r2SCAN gives PtRh2Mo (space group Amm2) a bulk modulus K of 292 GPa.